Computed values

compound  space group  system  theory  remark  result
SiFCH3(a) → CH3(a) + SiF(a), CoSi2(110), Co/Si termination  -  -  r²SCAN+rVV10//rev-vdW-DF2  not checked against measurements  reaction energy for separately adsorbed reactants and products -0.27 eV
amorphous Ga-Zn oxide (Ga:Zn = 5:1)  -  mean spectrum of 8 random O atoms, defect-free, quenched sample 5, 1 eV broadening, energy scale calibrated to ZnO's measured peak  r²SCAN with half a core hole  not checked against measurements; a learned potential made the glass  O K-edge peak absorption cross section (single peak) 1.07 Mb
HfZrO4  Pc  Ta–Sc complex (TaHf–ScHf), polar orthorhombic phase, Hf and Zr in alternate (001) planes, charge +1, spin 1/2, about C1 symmetry, nucleus: Ta with 7 O at 1.92 to 2.24 Å, part of the defect, 4.35 Å from the atom with the most spin  DD-PBE0 on HSE06 geometries  transition-metal guests' couplings missed their lab check; the isotropic part lacks core polarization  dipolar hyperfine coupling constant of ¹⁸¹Ta (T in A∥ = a_iso + 2T) 0.74 MHz
interstitial-type O defect near the interface of an orthorhombic Hf0.5Zr0.5O2(100) layer on non-crystalline SiO2  -  0.4 Å into the orthorhombic Hf0.5Zr0.5O2 from interface 2, bonded to 1 Hf + 1 Si + 1 Zr at charge +2, bonded to 1 Hf + 1 Si + 1 Zr at charge -2  HISS  one site in one model; the defect moves or rebonds away from this site; the same calculation in HSE06 missed its lab check  thermodynamic transition level (+1/0) with respect to the valence band maximum of orthorhombic Hf0.5Zr0.5O2 2.03 eV; thermodynamic transition level (0/-2) with respect to the valence band maximum of orthorhombic Hf0.5Zr0.5O2 3.02 eV